{"compound": "bare Mo(110) slab", "system": "N atom (bonded to N, and to 3 Mo of the surface) of intact adsorbed N2O, coverage 0.89 per nm²", "method": "r²SCAN ΔSCF on r²SCAN+rVV10 geometries", "remark": "not checked against measurements; at best metastable, as a reacted form is lower", "N 1s core-level shift (CLS) in binding energy from N bonded to N in the free N₂O molecule, after addition of the adsorbate-free work function [eV]": -6.05, "ΔBE_initial(N 1s) vs N bonded to N in gas-phase N₂O (adsorbate-free surface WF added) [eV]": -0.54, "final-state term of the N 1s CLS (ref. N bound to N in gas-phase N₂O, adsorbate-free surface WF added) [eV]": -5.51}
{"compound": "α-cristobalite SiO2(101) with 4.9 single silanols per nm²", "system": "N atom (in C6H18N3Si; bonded to 2 C and Si; one of 2 alike) of the adsorbed product of the step O-H* + SiH(NMe2)3 → O-Si(NMe2)3* + H2, coverage 0.61 per nm²", "method": "r²SCAN ΔSCF on r²SCAN+rVV10 geometries", "remark": "not checked against measurements; the product may have lower forms", "N 1s core-level shift relative to N bonded to 2 C and Si in gas-phase SiH(NMe2)3 [eV]": 0.23, "initial-state contribution to the N 1s core-level shift relative to N bonded to 2 C and Si in gas-phase SiH(NMe2)3 [eV]": 0.72, "final-state (screening) part of the N 1s shift (relative to N bonded to 2 C and Si in gaseous SiH(NMe2)3) [eV]": -0.49}
{"compound": "bare amorphous InGaZnO4", "system": "N atom (in C2H6N; bonded to 2 C, and to Ga of the surface) of reacted ZrCp(NMe2)3 (split into C9H17N2Zr (on O and Zn) and C2H6N (on Ga)), coverage 0.86 per nm²", "method": "HSE06 ΔSCF on r²SCAN+rVV10 geometries", "remark": "not checked against measurements; one small patch, and a learned potential made the glass; other products may be lower", "N 1s CLS w.r.t. N coordinated to 2 C and 1 Zr in the free CpZr(NMe2)3 molecule [eV]": 0.95}
{"compound": "hydroxylated monoclinic HfO2(-111), with 2.3 terminal OH and 2.3 bridging OH per nm²", "system": "N atom (bonded to 2 C and Zr; accepting an H bond from O; one of 2 alike) of intact adsorbed ZrCp(NMe2)3, coverage 0.76 per nm²", "method": "PBEsol ΔSCF on r²SCAN+rVV10 geometries", "remark": "not checked against measurements", "N 1s CLS w.r.t. N coordinated to 2 C and 1 Zr in the free CpZr(NMe2)3 molecule [eV]": 0.21}
{"compound": "(2×1)-reconstructed Ge(100) surface with one Ge–OH and one Ge–H per dimer, all Ge–OH on the same side of the row", "system": "N atom (in C6H18HfN3; bonded to 2 C and Hf; one of 3 alike) of the adsorbed product of the step O-H* + Hf(NMe2)4 → O-Hf(NMe2)3* + HNMe2, coverage 0.78 per nm²", "method": "PBEsol ΔSCF on r²SCAN+rVV10 geometries", "remark": "not checked against measurements; the product may have lower forms", "N 1s BE shift from N attached to 2 C and one Hf in TDMAHf vapor [eV]": -0.42}
{"compound": "beta-silicon nitride", "system": "defect pair of antisite Si on the N sublattice and a B-for-Si substitution, charge +2, on the N site with 3 Si at 1.73 Å, atom: N with 1 B at 1.44 Å and 2 Si at 1.77 Å, 1.4 Å from the defect", "method": "r²SCAN ΔSCF", "remark": "such values missed their lab check", "N 1s XPS chemical shift vs. the equivalent site in the defect-free crystal [eV]": 1.41, "N 1s core-level binding energy shift relative to the average over N sites in the perfect crystal [eV]": 1.51, "initial-state contribution to the N 1s core-level shift relative to the same site in the perfect crystal [eV]": 1.63, "final-state contribution to the N 1s core-level shift relative to the same site in the perfect crystal [eV]": -0.22}
{"compound": "SiO₂/Si₃N₄", "system": "N atom (bonded to 3 Si at 1.70 to 1.80 Å; 5.7 Å into the amorphous Si3N4 from the interface) in a stack", "method": "HSE06 ΔSCF", "remark": "atoms' shifts narrowly missed their lab check; one small model of the interface", "N 1s chemical shift from the average binding energy in the bulk-like region of the amorphous Si₃N₄ [eV]": -0.32}
{"compound": "Ru(0001), with a quarter layer of O in hcp hollows (2×2)", "system": "N atom (in C2H6N; bonded to 2 C, and to 2 Ru of the surface) of the adsorbed product of the step Ti(NMe2)4 → Ti(NMe2)3* + NMe2*, coverage 0.99 per nm²", "method": "r²SCAN ΔSCF on r²SCAN+rVV10 geometries", "remark": "not checked against measurements; the product may have lower forms", "Fermi-referenced N 1s BE plus the adsorbate-free surface's work function, minus the 1s BE of nitrogen bonded to 2 C and Ti in gas-phase TDMAT [eV]": 1.02, "initial-state part of the N 1s shift (relative to N bonded to 2 C and Ti in gaseous Ti(NMe2)4, after adding the adsorbate-free surface's work function) [eV]": 3.54, "final-state (screening) part of the N 1s shift (relative to N bonded to 2 C and Ti in gaseous Ti(NMe2)4, after adding the adsorbate-free surface's work function) [eV]": -2.52}